## isolated neutral O–Pb atom pair, lowest-energy state found, with respect to the isolated atoms
scalar-relativistic r2SCAN results
remark: not checked against measurements
interaction energy (0.2 Å apart): 10299.2 eV
interaction energy (0.25 Å apart): 6404.5 eV
interaction energy (0.3 Å apart): 4144.3 eV
interaction energy (0.35 Å apart): 2797.6 eV
interaction energy (0.4 Å apart): 1963.9 eV
interaction energy (0.45 Å apart): 1418.0 eV

## HfO2 (Pca21, orthorhombic), Nb at the Hf position, μi = μi(pure element) for every species
HSE06 hybrid DFT results
remark: a hybrid suits this metal reservoir poorly; not checked against measurements
formation energy with Fermi level in mid gap: 2.56 eV
most stable charge with Fermi level in mid gap: 1 e
formation energy with Fermi level at valence band top (charge +1): -0.47 eV
formation energy with Fermi level at valence band top (charge 0): 3.37 eV
formation energy with Fermi level at valence band top (charge -1): 7.82 eV
formation energy with Fermi level at valence band top (charge -4): 24.38 eV

## diamond cubic Si, substitutional Ni, charge +1, spin 1/2, about C3v symmetry, nucleus: Si with 4 Si at 2.35 to 2.37 Å, 3.92 Å from the atom with the most spin, mean of 3 alike
HSE06 hybrid DFT results
remark: sensitive to the k-mesh
net spin on the atom (in its Voronoi cell): 0.033 electrons
net s spin on the atom (in its PAW sphere): 0.002 electrons
net p spin on the atom (in its PAW sphere): 0.014 electrons
net d spin on the atom (in its PAW sphere): 0.001 electrons

## pristine Ru(0001), HfCl4 adsorbed on a full inhibitor layer of ethanol (bound by EtOH → C2H5O* + ½ H2; 5.7 per nm²), cell footprint 1.57 nm²
rev-vdW-DF2//r2SCAN+rVV10 results
remark: not checked against measurements; it binds more strongly between the inhibitors
molecular adsorption energy (negative if bound): -0.15 eV

## tetragonal ZrO2:Ga,Ta (P42/nmc, 6.25% Ga and 6.25% Ta relative to all cations), σ = 0, single SQS configuration, Zr28Ga2Ta2O64
r2SCAN+rVV10 results
remark: this method missed its lab check; the cell is held, and may deform if free
mean static permittivity (at fixed strain): 54.9
lowest principal static permittivity (at fixed strain): 18.0
middle principal static permittivity (at fixed strain): 67.9
highest principal static permittivity (at fixed strain): 78.7

## AlNi (Pm-3m, cubic), paired Ni and Al vacancies
GGA-PBEsol results
remark: not checked against measurements; its lowest form is 2 × Ni vacancy plus Ni on Al's site
binding energy (positive if they attract) (2 × Ni vacancy and Ni on Al's site): 0.19 eV

## product complex of the gas-phase silylation Cu(acac)2 + SiH4 → Cu(SiH3)(acac) + Hacac, doublet; Hacac: acetylacetone (enol), acac: acetylacetonate
ωB97X-D3(BJ) results
entropy at 298 K and 1 bar relative to the separated reactants: -107.6 J/(mol K)
total Hirshfeld charge on the first reactant's atoms: 0.10 e
net spin population on the first reactant's atoms: 0.72

## pristine Ru(0001) compared with an amorphous Si3N4 surface carrying 4.3 NH2 and 4.3 NH groups per nm², initial uptake of bis(ethylcyclopentadienyl)ruthenium after the inhibitor 1-hexyne (100 Pa; a layer with a one-molecule gap in each cell wherever it stays), p_precursor = 10 Pa
transition-state theory on rev-vdW-DF2//r2SCAN+rVV10 (no better than guessing on published processes) results
remark: this method missed its lab check on sticking probabilities; first steps on ideal surfaces, not a film's selectivity; one patch of a glass that a learned potential made; the slab has a lower form; this approach missed its lab check on selectivity; uptake on Ru(0001) is rough; uptake on Si3N4 is rough
log10 of the uptake rate on Ru(0001) over that on Si3N4 (150 °C): -6.5
log10 of the uptake rate on Ru(0001) over that on Si3N4 (250 °C): -5.3
log10 of the uptake rate on Ru(0001) over that on Si3N4 (350 °C): -4.5

## an adlayer of CH3O on Si-terminated NiSi2(111), 1.15 nm² cell
rev-vdW-DF2 results
remark: the surface itself rearranges; at best metastable in rev-vdW-DF2; may be far too high, as forms that rebuild the surface were set aside
work function (12.2 per nm²): 2.71 eV
mean Bader charge per adsorbate (12.2 per nm²): -0.80 e

## HCHO adsorbed on Sc/Si-terminated ScSi(010) (axes c < a < b)
RPBE//rev-vdW-DF2 results
remark: the same calculation in rev-vdW-DF2 missed its lab check
adsorption energy (negative if bound): -1.61 eV
formation energy (against CH4(g), H2O(g) and H2(g)): 0.76 eV

## Cl substituting for Sc at the Σ5 (310)[001] symmetric tilt grain boundary in L1_2-Al3Sc, Γ = 1/1.06 atoms/nm²
GGA-PBEsol results
remark: not checked against measurements
Rice-Wang change in the work of separation per solute atom (negative if embrittling) (solute left where the cleavage finds it): -2.41 eV

## N replacing O, plus added F, near the interface of an amorphous Al2O3 layer on amorphous InGaZnO4, at a depth of 2.5 Å in amorphous InGaZnO4 from interface 1
HSE06 hybrid DFT results
remark: one site in one model; a metastable level; includes a wider rearrangement of the stack; an unsure charge correction; this method missed its lab check
transition level above valence band of amorphous InGaZnO4 (-1/-2): 1.51 eV

## unsupported 8-cation-layer Hf0.5Zr0.5O2 (112) slab cleaved from the tetragonal P42/nmc phase, indexing basis (a, b, c) = (3.6, 3.6, 5.2) Å, interleaved Hf and Zr planes, ε∥ = -1.5% (biaxial), both faces bare
one-shot HSE06 on r2SCAN+rVV10 orbitals and geometries results
remark: this method missed its lab check; the k-mesh can miss a band edge
ionisation energy (from the bulk band edge, face with the higher vacuum level): 7.97 eV
ionisation energy (from the bulk band edge, face with the lower vacuum level): 7.91 eV

## the reaction Al(CH3CH(CH2)CH3)3Br* → Al(CH3CH(CH2)CH3)2Br* + CH3CH(CH2)CH3* on Al-terminated Al3Ta(110)
rev-vdW-DF2 results
remark: this method missed its lab check; only an estimate, as no saddle converged
activation barrier from the adsorbed reactant: 0.45 eV

## gas-phase reaction Rh(Me-amd)(CO)2 → Rh(CO)2 + Me-amd, Me-amd: N,N'-dimethylacetamidinate
a collision-limit estimate on r2SCAN-D4//PBE0-D3(BJ) with Lindemann falloff results
remark: not checked against measurements
log10 of an upper bound on the rate constant in s⁻¹ (300 °C, in 100 Pa of N2): -13.3

## GaN (P63mc) with Ge on 2.78% of the N sites (1.2×10²¹ cm⁻³), periodic array of neutral dopants, at the undoped r2SCAN lattice, no spin-orbit coupling
HSE06 on r2SCAN geometries results
remark: not checked against measurements
calculated mean energy of the third-lowest minority-spin impurity band in the gap (above the valence band edge): 1.98 eV
calculated bottom of the third-lowest minority-spin impurity band in the gap (above the valence band edge): 1.93 eV
calculated top of the third-lowest minority-spin impurity band in the gap (above the valence band edge): 2.14 eV
filling of the third-lowest minority-spin impurity band in the gap: 25 %
share on Ge of the third-lowest minority-spin impurity band in the gap: 31 %
share on Ge's neighbors of the third-lowest minority-spin impurity band in the gap: 26 %